Computed values

Formula & Symmetry & Functional & Average electron effective mass [m₀] \\
\hline
Mg$_4$ZnTe$_5$ (magnesium zinc telluride) & No. 160 & DFT-PBEsol & 0.15 \\
Zn$_5$S$_2$Se$_2$Te & No. 160 & AK13 & 0.26 \\
ScAsSSe3 & P1 & optB88-vdW & 0.59 \\
Fr$_2$CsI$_3$Cl$_6$ & No. 12 & DFT-PBEsol & 0.75 \\
BaSrLa$_2$F$_{10}$ (barium strontium lanthanum fluoride) & No. 5 & DFT-HSE06 & 0.70 \\
BiRhBr$_6$ (bismuth rhodium bromide) & No. 5 & HSE06+D3(BJ) & 1.15 \\
Ba2SrMn2O8 & R-3m & r²SCAN+rVV10 & 1.56 \\
BiSbV$_2$O$_8$ & No. 3 & DFT-HSE06 & 1.09 \\
Mg$_3$CdO$_4$ (magnesium cadmium oxide) & No. 65 & AM05 & 0.26 \\
MnPd$_2$O$_6$ (manganese palladium oxide) & No. 162 & optB86b-vdW+U & 1.16 \\
SnZn3SSe3 & Pmm2 & DFT (LDA) & 0.30 \\
Cs2Na3LiP2 & Pm & DFT-r2SCAN & 0.20 \\
Ba$_2$MgSeO$_6$ & No. 225 & DFT (LDA) & 0.30 \\
NaK3Br4 & Cmmm & AM05 & 0.37 \\
half-Heusler NaZnSb & F-43m & r²SCAN+D3(BJ) & 0.04 \\
Cs$_2$KInBr$_4$ (cesium potassium indium bromide) & No. 10 & DFT-r2SCAN & 0.62 \\